| compound | case | method | remark | F 1s BE (vs. E_vac of the adsorbate-free surface, one-point calibration to experiment) [eV] |
|---|---|---|---|---|
| hydroxylated (1̄11) surface of monoclinic HfO₂ with 2.3 terminal and 2.3 bridging OH groups per nm² | F atom (bonded to Hf of the surface; accepting an H bond from O) of reacted XeF2 (split into Xe (on Hf) and 2 × F (on Hf)), at a coverage of 0.76/nm² | PBEsol ΔSCF on r2SCAN+rVV10 geometries | its lab check passed, but had no case like this; other products may be lower | 689.75 |